First-principles data

Within LAK, alpha-Mg (r2SCAN structure) is found to have a product of bulk resistivity and electron mean free path for current along a, with constant mean free path of 11.7 ×10⁻¹⁶ Ω m², a ρ₀λ product along c (constant mean free path approximation) of 9.98 ×10⁻¹⁶ Ω m² and a product of bulk resistivity and electron mean free path ρ_0λ (constant λ, conductivity averaged over directions) of 11.1 ×10⁻¹⁶ Ω m².

Pd2Nb (Immm, No. 71) was studied in HSE06 hybrid DFT (remark: not checked against measurements), where its product of bulk resistivity and electron mean free path for current along a, with constant mean free path equals 6.38 ×10⁻¹⁶ Ω m², its ρ₀λ product along b (constant mean free path approximation) equals 8.31 ×10⁻¹⁶ Ω m², its ρ₀λ product along c (constant mean free path approximation) equals 15.4 ×10⁻¹⁶ Ω m² and its orientation-averaged ρ₀λ figure of merit in the constant-mean-free-path approximation equals 8.77 ×10⁻¹⁶ Ω m².

HgPdLa (P-62m, No. 189) (r2SCAN structure) was studied in DFT (PBEsol), where its product of bulk resistivity and electron mean free path for current along a, with constant mean free path equals 21.8 ×10⁻¹⁶ Ω m², its ρ₀λ product along c (constant mean free path approximation) equals 12.0 ×10⁻¹⁶ Ω m² and its product of bulk resistivity and electron mean free path ρ_0λ (constant λ, conductivity averaged over directions) equals 17.1 ×10⁻¹⁶ Ω m².

TiAs2 (Pnnm, No. 58) (r2SCAN structure, axes c < a < b) was studied in HSE06 hybrid DFT, where its product of bulk resistivity and electron mean free path for current along a, with constant mean free path equals 131 ×10⁻¹⁶ Ω m², its ρ₀λ product along b (constant mean free path approximation) equals 48.7 ×10⁻¹⁶ Ω m², its ρ₀λ product along c (constant mean free path approximation) equals 69.4 ×10⁻¹⁶ Ω m² and its product of bulk resistivity and electron mean free path ρ_0λ (constant λ, conductivity averaged over directions) equals 70.5 ×10⁻¹⁶ Ω m².